First-principles data

According to r2SCAN meta-GGA, an In2NZr3(221) slab (P4132, #213) has a surface energy of 1.44 J/m².
According to r2SCAN meta-GGA, the (001) surface of Cd2SiS4 (I-42m) has a surface energy of 0.47 J/m².
At the r2SCAN meta-GGA level, a Ruddlesden-Popper barium orthoplumbate(100) slab shows a surface energy of 0.79 J/m².
At the r2SCAN meta-GGA level, an ordered CdSe0.5S0.5(100) slab (P-4m2, #115) shows a surface energy of 0.41 J/m².
At the r2SCAN meta-GGA level, the (001) surface of ZrVSi (P4/nmm) shows a surface energy of 2.09 J/m².
According to r²SCAN+rVV10, an ordered Sc1.5Ga0.5N(10-10) slab (P63/mmc, #194) has a surface energy of 1.61 J/m².
At the r2SCAN meta-GGA level, the (10-12) surface of ScCrC2 (P63/mmc) shows a surface energy of 2.07 J/m².
According to r2SCAN meta-GGA, an AuCu4Gd(100) slab (F-43m, #216) has a surface energy of 1.53 J/m².
According to r2SCAN meta-GGA, a Ca2Ge2MnO7(101) slab (P-421m, #113) has a surface energy of 0.76 J/m².
At the r2SCAN meta-GGA level, a Ni2RhZr(001) slab (P4/mmm, #123) shows a surface energy of 2.38 J/m².
According to r²SCAN+rVV10, an O4TiV2(101) slab (C2/m, #12) has a surface energy of 1.65 J/m².
At the r²SCAN+rVV10 level, an Ag2MgS4Sn(010) slab (Pc, #7) shows a surface energy of 0.46 J/m².
According to r2SCAN meta-GGA, the (112) surface of AgCdAlTe3 (Cm) has a surface energy of 0.30 J/m².
At the DFT-LDA level, a Sn3Ti5(11-22) slab (P63/mcm, #193) shows a surface energy of 1.78 J/m².
At the r²SCAN+rVV10 level, a CuLaSe2(001) slab (P21/c, #14) shows a surface energy of 0.71 J/m².
According to r2SCAN meta-GGA, a GdInPd(111) slab (Pnma, #62) has a surface energy of 1.14 J/m².
At the r2SCAN meta-GGA level, the (110) facet of calcium metasilicate (CaSiO3) (C2/c, #15) shows a surface energy of 0.82 J/m².
At the r2SCAN meta-GGA level, a C3Nb4Si(10-10) slab (P63/mmc, #194) shows a surface energy of 1.99 J/m².
At the r2SCAN meta-GGA level, the (221) surface of CaPt4Si2 (P42/mnm) shows a surface energy of 1.39 J/m².
According to r2SCAN meta-GGA, the (211) surface of MnSn2 (I4/mcm) has a surface energy of 0.75 J/m².
According to r2SCAN meta-GGA, a Cr7Mo(01-11) slab (R-3m, #166) (spin polarization neglected) has a surface energy of 3.62 J/m².
According to r2SCAN meta-GGA, the (321) surface of V6OsSi (Pm-3) has a surface energy of 3.11 J/m².
According to r2SCAN meta-GGA, the (110) surface of CaScPd2 (P4/mmm) has a surface energy of 0.97 J/m².
According to r2SCAN meta-GGA, a Pd2Sb(131) slab (Cmc21, #36) has a surface energy of 0.92 J/m².